crystal; symmetry; functional; remark; calculated onset above band gap [eV]; onset of direct absorption at 10 per μm [eV]; direct absorption at 589 nm [per μm]; efficiency of an ideal solar cell 0.5 μm thick by direct absorption [%]
K2YbP4O12; I-4; r2SCAN shifted to the HSE06 gap; -; 0.00; 4.65; 0.00; 11.0
monoclinic CoNiLa2O6; P2_1/c; r2SCAN+U shifted to the HSE06 gap; -; 0.72; 1.99; 71; 13.4
rhombohedral YPm3Tl4S8; R-3m; r2SCAN+rVV10 shifted to the HSE06 gap; 4f levels left out; 0.92; 3.78; 0.00; 3.0
rhombohedral gold(III) fluoride; R-3c; r2SCAN shifted to the HSE06 gap; -; 0.73; 2.28; 0.00; 10.4
stannite GaZn2CuS4; -; r2SCAN shifted to the HSE06 gap; -; 0.08; 3.75; 0.00; 8.4
GeSb4Se7; P-3m1; r2SCAN+rVV10 shifted to the HSE06 gap; -; 0.39; 1.26; 76; 7.8
BeGeAs2; I-42d; r2SCAN shifted to the HSE06 gap; -; 0.96; 2.54; 0.015; 8.6
MgZnTe2; P3m1; r2SCAN+rVV10 shifted to the HSE06 gap; -; 0.06; 3.47; 0.00; 14.7
Cs2Mg2Po3; C2/m; r2SCAN+rVV10 shifted to the HSE06 gap; -; 0.72; 3.09; 0.63; 16.7
hexagonal UCsPo2; P6_3/mmc; r2SCAN+rVV10 shifted to the HSE06 gap; -; 0.00; 1.52; 4.5; 32.5
LiNbO3-type LiOsO3; R3c; r2SCAN shifted to the HSE06 gap; -; 0.33; 2.01; 36; 18.2
monoclinic ZrTl2SeS2; P2_1/m; r2SCAN+rVV10 shifted to the HSE06 gap; -; 0.49; 2.56; 4.3; 20.5
tetragonal ordered Rb0.5K0.5Au2As; I-4; r2SCAN+rVV10 shifted to the HSE06 gap; -; 0.32; 1.53; 52; 23.8
monoclinic CdCu2SiTeSe3; Cm; r2SCAN shifted to the HSE06 gap; -; 0.07; 2.49; 5.6; 30.6
TlAgHg2Cl8; P-1; r2SCAN+rVV10 shifted to the HSE06 gap; -; 0.62; 3.60; 0.12; 10.4
rhombohedral ordered KSn0.5Ge0.5Br3; R3; r2SCAN+rVV10 shifted to the HSE06 gap; -; 0.03; 2.83; 0.00; 18.4
triclinic C16H24Cl2N2O4; P-1; r2SCAN+rVV10 shifted to the HSE06 gap; -; 0.03; 3.48; 0.00; 4.0
rhombohedral CuBiO2; R-3m; r2SCAN shifted to the HSE06 gap+SOC; -; 1.33; 3.30; 0.00; 4.1
tetragonal SnPtMnO6; P4_2nm; r2SCAN+U shifted to the HSE06 gap; -; 0.22; 2.93; 0.82; 16.8
monoclinic ZrCoTlS3; P2_1/m; r2SCAN shifted to the HSE06 gap; -; 0.10; 2.21; 7.4; 29.4
tetragonal ErSF; P4/nmm; r2SCAN shifted to the HSE06 gap; 4f levels left out; 0.45; 4.19; 0.00; 8.9
Hf2TiS6; C2/m; r2SCAN+rVV10 shifted to the HSE06 gap; -; 0.18; 2.09; 10; 27.0
PaS2I; Pmmn; r2SCAN+rVV10 shifted to the HSE06 gap; -; 0.26; 2.28; 5.7; 21.7
monoclinic Tm2PrTl3Se6; C2/m; r2SCAN+rVV10 shifted to the HSE06 gap; 4f levels left out; 1.07; 3.37; 0.046; 5.0